{"formula": "SiO2 on Si0.5Ge0.5(001) strained to Si", "case": "Si dangling bond (backed by two Si and one Ge, a model of the Pb1 centre) near the interface, 1.0 Å into the Si0.5Ge0.5 from interface 1, total charge 0, reaction: Si• + H2O → Si-OH + H", "xc": "HISS", "remark": "one path at one site in one model; the bonds that change differ from those named; the released atom ends up bonded, not free; an end point may not be fully relaxed; not checked against measurements", "energy change from the isolated neutral dangling bond and gaseous H2O to the initial state [eV]": -0.16, "ETS − E(DB⁰) − E(H2O, gas) [eV]": 1.75}
{"formula": "NO on Cl-precovered Mo(110) (8.9 Cl/nm²)", "case": "supercell area of 1.12 nm²", "xc": "rev-vdW-DF2", "net QTAIM charge on the adsorbate [e]": -1.33, "adsorbate-induced work function change [eV]": 0.07, "highest-frequency harmonic mode of the adsorbate [cm^-1]": 817}
{"formula": "fluorinated monoclinic ZrO2(-111), with 18.0 F per nm²", "case": "reaction Zr* + 4 F* + 2 H(Me2amd)(g) → Zr vacancy + ZrF2(Me2amd)2(g) + 2 HF(g) (Me2amd = N,N'-dimethylacetamidinate) at a top Zr atom (originally bonded to 6 F; already out on the surface, 6.4 Å from its lattice site), in a rebuilt form of the surface, 1.33 nm² cell", "xc": "r²SCAN+rVV10", "remark": "this method missed its lab check on which materials etch; the last uptake includes an O atom's return to its site; the surface has many rebuilt forms, and lower ones may exist; the surface is metastable, as it has a lower form", "overall reaction energy per atom removed [eV]": 3.36}
{"formula": "hydroxylated wurtzite ZnO(0001), with 5.6 bridging OH per nm²", "case": "O atom (in OH; bonded to H, and to 3 Zn of the surface) of reacted HCOOH (split into OH (on Zn) and CHO (on O and Zn)), coverage 0.92 per nm²", "xc": "HSE06 ΔSCF on r²SCAN+rVV10 geometries", "remark": "not checked against measurements; the slab has an unscreened polarization field; other products may be lower", "XPS chemical shift of O 1s vs. O bonded to H and C in the free HCOOH molecule [eV]": -6.35}
{"formula": "clean (111) surface of aluminum", "case": "C atom (in C5H7CuO2; bonded to 3 H and C; one of 2 alike) of the adsorbed product of the step Cu(acac)2 → Cu(acac)* + acac*, surface coverage 0.91 nm⁻²", "xc": "RPBE ΔSCF on r²SCAN+rVV10 geometries", "remark": "its lab check passed, but had no case like this; the product may have lower forms", "C 1s binding energy (referenced to the Fermi level, calibrated to one measured line) [eV]": 285.43}
{"formula": "gas-phase reaction InCp + CH3SH = In(CH3S) + CpH", "xc": "transition-state theory with Eckart tunneling on ωB97M-V//ωB97X-D3(BJ)", "remark": "this method missed its lab check on rates", "common logarithm of the limiting high-pressure reaction probability per collision at 100 °C": -13.9, "common logarithm of the limiting high-pressure reaction probability per collision at 200 °C": -12.0, "common logarithm of the limiting high-pressure reaction probability per collision at 300 °C": -10.7, "common logarithm of the limiting high-pressure reaction probability per collision at 400 °C": -9.7}
{"formula": "HfO2(001) (monoclinic, hydroxylated, bridging OH at 7.6 nm⁻²)", "case": "C atom (in C3H8HfN; bonded to 3 H and N) of the adsorbed product of the step O-H* + (O)2Hf(NEtMe)2* → (O)3Hf(NEtMe)* + HNEtMe (earlier: Hf(NEtMe)4 binds at O-H and loses NEtMe as HNEtMe, then the grafted group loses NEtMe as HNEtMe to another O-H), surface coverage 0.95 nm⁻²", "xc": "HSE06 ΔSCF on r²SCAN+rVV10 geometries", "remark": "not checked against measurements; the product may have lower forms", "C 1s CLS referenced to C bonded to 3 H and N in free Hf(NMeEt)4, average of 4 like atoms [eV]": 0.15}
{"formula": "h-BN-like BeO with 25% Mg substitution on the cation sublattice, layers constrained to be planar", "case": "stress-free, Be36Mg12O48 SQS supercell, one configuration", "xc": "r²SCAN+rVV10", "effective coordination number of Be": 3.0, "average length of bonds to Be [Å]": 1.595, "effective coordination number of Mg": 4.1, "average length of bonds to Mg [Å]": 1.925, "effective coordination number of O": 2.6, "average length of bonds to O [Å]": 1.617}
{"formula": "CN adsorbed on the I-precovered (3.3 nm⁻²), Al/Co-terminated CoAl(110) surface", "case": "supercell area of 0.91 nm²", "xc": "rev-vdW-DF2", "net QTAIM charge on the adsorbate [e]": -1.09, "adsorbate-induced work function change [eV]": 0.14, "highest-frequency harmonic mode of the adsorbate [cm^-1]": 1705}
{"formula": "Si(100)-(2×1):H with one H per dimer atom", "case": "etch step (*Si)2(*SiH)SiH + H(g) → (*Si)2SiH2 + *SiH• (H• breaking the Si-Si dimer bond; biaxially strained by +2%), cell area 1.23 nm²", "xc": "RPBE//r²SCAN+rVV10", "remark": "not checked against measurements", "ΔE_rxn from isolated reactants to product [eV]": -1.14}
{"formula": "an As vacancy near the interface of Al2O3 on As-terminated In0.5Ga0.5As(001)", "case": "9.7 Å into the In0.5Ga0.5As from interface 1, the upper As-terminated (001) face of In0.5Ga0.5As against Al2O3, at a site bonded to 2 Ga + 2 In, Fermi level at the VBM of In0.5Ga0.5As, against grey As", "xc": "HISS", "remark": "one site in one model; not converged with the cell's size; not checked against measurements", "formation energy, charge state -1 [eV]": 4.22}
{"formula": "Ge(100)-(2×1):H with one H per dimer atom", "case": "etch step (*Ge)2(*GeH)Ge(OH) + H2O(g) + H2O(g) → (*Ge)2Ge(OH)2 + *GeH2 + H2O(g) (H2O breaking the Ge-Ge dimer bond, with a second H2O as the proton's relay), cell area 1.28 nm²", "xc": "HSE06-D3(BJ)//r²SCAN+rVV10 with a ωB97M-V cluster correction", "remark": "r2SCAN+rVV10 missed its lab check on barriers", "activation energy from the adsorbed state [eV]": 1.33, "transition-state energy relative to the separated reactants [eV]": 0.46, "backward barrier from the surface-bound products [eV]": 1.06}
{"formula": "slab of Al0.25Ga0.75N with Si3N4-covered polar faces", "case": "N dangling bond (backed by two Al and one Ga) (charge 0; spin moment 1 μB; 1.0 Å into the Al0.25Ga0.75N from the interface at the N face (000-1) of Al0.25Ga0.75N; nearest its centre are N at 0.0 Å, Al at 1.9 Å and Al at 1.9 Å) in a stack", "xc": "PBEsol on HSE06 geometries", "remark": "atoms' shifts narrowly missed their lab check; one small model of the interface", "defect-induced initial-state N 1s core-level shift for one atom 0.0 Å from the defect center [eV]": -0.31, "mean initial-state Al 2p core-level shift (CLS) in binding energy due to the defect for 2 atoms at 1.9 Å from its centre [eV]": -0.29, "defect-induced initial-state Ga 2p core-level shift for one atom 1.9 Å from the defect center [eV]": -0.29, "defect-induced initial-state N 1s core-level shift for one atom 2.9 Å from the defect center [eV]": -0.10, "defect-induced initial-state Ga 2p core-level shift for one atom 2.9 Å from the defect center [eV]": -0.12, "mean initial-state N 1s core-level shift (CLS) in binding energy due to the defect for 2 atoms at 3.0 Å from its centre [eV]": -0.14}
{"formula": "interfacial diffusion of Ti along the N-terminated Ir(111)–TiN(111) coincidence boundary", "case": "near-coincidence 16:13 cell, rotated through 13.9°, TiN layer under 0.8% and 0.8% in-plane strain", "xc": "RPBE", "remark": "the same calculation in r2SCAN missed its lab check; an idealized interface", "energy of substitutional Ti relative to the lowest-energy Ti configuration there [eV]": 0.54, "interstitial or interstitialcy Ti defect energy, with the most stable Ti state there as zero [eV]": 0.00}
{"formula": "4H-silicon carbide", "sg": "P63mc", "case": "As_Si-F_C complex, 4H polytype, Si(h) and C(k) sites, q = +1, S = 1/2, ~C1", "xc": "PBEsol on HSE06 geometries", "total spin population on the As atoms [electrons]": 0.08, "total spin population on the C atoms [electrons]": 0.27, "total spin population on the F atoms [electrons]": 0.06, "total spin population on the Si atoms [electrons]": 0.59}
{"formula": "SiHCl2(ads) on Mo3Si(110) (Si-term., 3.7 N(CH3)2/nm² preadsorbed)", "case": "supercell area of 1.35 nm²", "xc": "rev-vdW-DF2", "remark": "the search may have missed a lower arrangement of the layer", "minimum adsorbate–surface Si–Mo distance [Å]": 2.49, "shortest bond from adsorbate Si to surface Si [Å]": 2.72, "minimum adsorbate–surface H–Mo distance [Å]": 1.84, "d(Cl–Si) in the adsorbate [Å]": 2.16, "d(Si–H) in the adsorbate [Å]": 1.69}
{"formula": "a-SiO2 terminated by OH at an areal density of 4.1 nm⁻²", "case": "band of the O-H stretch of hydrogen-bonded OH bonded to Hf and Si (one mode per cell) at the reacting site after the step O-H* + (O)2Hf(NEtMe)2* → (O)3Hf(NEtMe)* + HNEtMe (earlier: Hf(NEtMe)4 binds at O-H and loses NEtMe as HNEtMe, then the grafted group loses NEtMe as HNEtMe to another O-H), 1.5 nm² surface cell", "xc": "GGA-PBEsol", "remark": "such values missed their lab check in r2SCAN+rVV10; one small patch, and a learned potential made the glass; the product may have lower forms", "harmonic vibrational frequency [cm^-1]": 3323}
{"formula": "the reaction Al(CH3)3* → Al(CH3)2* + CH3* on Al-terminated θ-CuAl2(001) precovered with 1.1 iPr-amd per nm²", "case": "1.83 nm² cell, iPr-amd: N,N'-diisopropylacetamidinate", "xc": "RPBE//rev-vdW-DF2", "remark": "the reactant is unbound in this method, so this means little", "Ea from the adsorbed reactant [eV]": 0.28}
{"formula": "a-As2Se3", "case": "reaction As-Se + HF → As-F + H-Se of one molecule with one As-Se bond, once the molecule has reacted with one 2.49 Å bond between the attacked As (bonded to 3 Se) and the leaving Se (bonded to 2 As, bond angle 90°), selected for its low transition state", "xc": "r²SCAN+rVV10", "remark": "a learned potential made the glass", "leaving-group distance d(As–Se_lg) at the attacked As [Å]": 4.08, "As–F distance (attacked atom to the molecule's F) [Å]": 1.81, "separation between the incoming molecule's F and the transferred H [Å]": 2.75, "Se···H distance (leaving atom to transferred atom) [Å]": 1.48}
{"formula": "the reaction Ru(CH2CHCHCH2)(PhEt)* + O* → Ru(cyclo[C(CHCH3)CHCHCHCHCH])(CH2CHCHCH2)* + OH* on Ru(0001)", "case": "PhEt: ethylbenzene", "xc": "harmonic transition-state theory on optB88-vdW//rev-vdW-DF2", "remark": "the same calculation in rev-vdW-DF2 missed its lab check on barriers; a bond is so stretched that an adsorbate may be little more than its pieces; the barrier may be too low, as DFT didn't follow the whole path; the barrier may be far too high, as the path may not begin at the reactant's lowest pose", "log10(kf/s⁻¹) at 200 °C, per site at unit coverages": -4.8, "log10(kf/s⁻¹) at 300 °C, per site at unit coverages": -1.8, "log10(kf/s⁻¹) at 400 °C, per site at unit coverages": 0.3}
{"formula": "SrF2(111) slab", "case": "reaction Sr* + 2 F* + en(g) → Sr vacancy + SrF2(en)(g) (en = ethylenediamine) at a top Sr atom (originally bonded to 7 F), 1.29 nm² supercell", "xc": "HSE06-D3(BJ)//r²SCAN+rVV10", "remark": "not checked against measurements", "overall reaction energy per atom removed [eV]": 5.23}
{"formula": "amorphous Al2O3 between TiN(001) electrodes with 5.2 more O per nm²", "case": "O atom (bonded to 1 Si at 1.71 Å and 2 Al at 2.00 Å; bonded to the added Si; 3.8 Å into the amorphous Al2O3 from the electrode's outer plane) at Si on Al's site (2.2 Å into the amorphous Al2O3 from the electrode's outer plane) in a stack", "xc": "LAK ΔSCF on r²SCAN geometries", "remark": "atoms' shifts narrowly missed their lab check; one small model of the interface; the stack has a lower, rebuilt form; the oxide's binding energies are probably too high", "O 1s BE (vs. EF, calibrated to one measured line) [eV]": 530.75}
{"formula": "beta-gallium oxide", "sg": "C2/m", "case": "In_Ga, Ga_oct site, q = 0", "xc": "PBEsol (partly with r²SCAN force constants) + T-matrix", "remark": "not checked against measurements", "ν_res, lowest resonant scattering frequency of phonons, sharp or broad, from phase shifts [THz]": 3.0}
{"formula": "β-Si3N4(0001) with 6.0 NH2/nm² and 6.0 NH/nm²", "case": "band of the umbrella of CH3 bonded to C (mixed with the wag of CH2 bonded to C and N; 2 modes per cell) at the reacting site before the step N-Hf(NH2)(NEtMe)2* + NH3 → N-Hf(NH2)2(NEtMe)* + HNEtMe (earlier: Hf(NEtMe)4 binds at N-H and loses NEtMe as HNEtMe, then NH3 replaces the grafted group's NEtMe with NH2, releasing HNEtMe), 1.5 nm² surface cell", "xc": "rev-vdW-DF2", "remark": "such values missed their lab check in r2SCAN+rVV10", "intensity-weighted harmonic frequency ΣI_iω_i/ΣI_i [cm^-1]": 1342}